Computed values

Formula; Case; Method; Remark; ΔG°(25 °C) [kJ mol⁻¹]
aqueous conversion of [CeF3(OH)(H2O)3] (pentagonal bipyramidal, singlet) to [CeF3(OH)(H2O)] (trigonal bipyramidal, singlet); water gained or lost referenced to the liquid; PBE0-D3(BJ)/SMD//B3LYP-D4 with no outer waters; not checked against measurements; -4.9
aqueous conversion of [Ge(C2H5NO2)(OH)(H2O)]⁺ (trigonal pyramidal, singlet, ligand bound by 1 carboxyl O, protonated at amine N) to [Ge(C2H4NO2)(H2O)]⁺ (trigonal pyramidal, singlet, ligand bound by 1 amine N and 1 carboxyl O); "balanced by liquid water; ligand, in any protonation state: glycinate"; ωB97M-V/SMD//B3LYP-D4 with no outer waters; not checked against measurements; 3.0
aqueous conversion of [Zr(HPO4)(OH)(H2O)4]⁺ (pentagonal bipyramidal, singlet, ligand bound by 2 phosphoryl O, protonated at phosphoryl O) to [Zr(HPO4)(OH)(H2O)5]⁺ (dodecahedral, singlet, ligand bound by 2 phosphoryl O, protonated at phosphoryl O); "balanced by liquid water; ligand, in any protonation state: phosphate"; ωB97M-V/SMD//B3LYP-D4 with no outer waters; not checked against measurements; 18.0
aqueous conversion of [Ce(NO3)(OH)(H2O)6]²⁺ (distorted capped square antiprismatic, singlet, ligand bound by 2 O) to [Ce(NO3)(OH)(H2O)5]²⁺ (square antiprismatic, singlet, ligand bound by 2 O); "balanced by liquid water; ligand, in any protonation state: nitrate"; LC-ωPBE-D3(BJ)/SMD//B3LYP-D4 with no outer waters; not checked against measurements; 2.5
aqueous conversion of [Zr(C7H4O3)(H2O)6]²⁺ (square antiprismatic, singlet, ligand bound by 1 carboxyl O and 1 phenolic O) to [Zr(C7H5O3)(OH)(H2O)4]²⁺ (capped trigonal prismatic, singlet, ligand bound by 1 carboxyl O and 1 phenolic O, protonated at carboxyl O); "balanced by liquid water; ligand, in any protonation state: salicylate"; ωB97M-V/SMD//B3LYP-D4 with 12 explicit outer waters and a learned potential's vibrations; "not checked against measurements; unsure by about 10 kJ/mol"; 27.0
aqueous conversion of [V(C4H4O6)(H2O)4]⁺ (octahedral, triplet, ligand bound by 1 alcohol O and 1 carboxyl O, protonated at alcohol O and carboxyl O) to [V(C4H4O6)(H2O)3]⁺ (octahedral, triplet, ligand bound by 1 alcohol OH and 2 carboxyl O, protonated at alcohol O and coordinated alcohol O); "balanced by liquid water; ligand, in any protonation state: L-tartrate"; PBE0-D3(BJ)/SMD//B3LYP-D4 with no outer waters; not checked against measurements; 12.4
the aqueous conversion of [CeF4(OH)(H2O)2]⁻ (pentagonal bipyramidal, singlet) to [CeF4(OH)(H2O)2]⁻ (capped trigonal prismatic, singlet); -; ωB97M-V/SMD//B3LYP-D4 with 12 explicit outer waters and a learned potential's vibrations; "not checked against measurements; unsure by about 10 kJ/mol"; 12.0
aqueous conversion of [Cr(C2H7NO)(C2H8NO)(OH)(H2O)2]³⁺ (octahedral, quartet, ligand bound by 2 alcohol OH and 1 amine N, protonated at amine N and coordinated alcohol O ×2) to [Cr(C2H7NO)2(H2O)4]³⁺ (octahedral, quartet, ligand bound by 2 amine N, protonated at alcohol O ×2); "balanced by liquid water; ligand, in any protonation state: ethanolamine"; LC-ωPBE-D3(BJ)/SMD//B3LYP-D4 with no outer waters; not checked against measurements; 29.4
aqueous conversion of [Ce(C6H4NO2)(H2O)7]²⁺ (capped square antiprismatic, doublet, ligand bound by 1 carboxyl O and 1 ring N) to [Ce(C6H4NO2)(H2O)8]²⁺ (capped square antiprismatic, doublet, ligand bound by 1 carboxyl O); "balanced by liquid water; ligand, in any protonation state: picolinate"; r2SCAN-D4/SMD//B3LYP-D4 with no outer waters; "not checked against measurements; Ce's f orbital was held fixed, which can move it by several kJ/mol"; 5.8
aqueous conversion of [Co(C3H4N2)(H2O)5]³⁺ (octahedral, singlet, ligand bound by 1 ring N, protonated at ring N) to [Co(C3H4N2)(H2O)5]³⁺ (octahedral, quintet, ligand bound by 1 ring N, protonated at ring N); ligand, in any protonation state: imidazole; LC-ωPBE-D3(BJ)/SMD//B3LYP-D4 with no outer waters; "not checked against measurements; a species may have a lower form"; -11.8
aqueous conversion of [Ge(C6H4O2)(H2O)] (trigonal pyramidal, singlet, ligand bound by 2 phenolic O) to [Ge(C6H4O2)] (bent, singlet, ligand bound by 2 phenolic O); "balanced by liquid water; ligand, in any protonation state: catecholate"; PBE0-D3(BJ)/SMD//B3LYP-D4 with no outer waters; not checked against measurements; 8.0
aqueous conversion of [Cd(H3SiO4)2(H2O)4] (octahedral, singlet, ligand bound by 2 O, protonated at O ×6) to [Cd(H3SiO4)2(H2O)3] (trigonal bipyramidal, singlet, ligand bound by 2 O, protonated at O ×6); "balanced by liquid water; ligand, in any protonation state: silicate"; r2SCAN-D4/SMD//B3LYP-D4 with no outer waters; not checked against measurements; 14.9
aqueous conversion of [TiF4(OH)(H2O)]²⁻ (octahedral, doublet) to [TiF4(OH)]²⁻ (trigonal bipyramidal, doublet); water gained or lost referenced to the liquid; PBE0-D3(BJ)/SMD//B3LYP-D4 with no outer waters; not checked against measurements; -6.8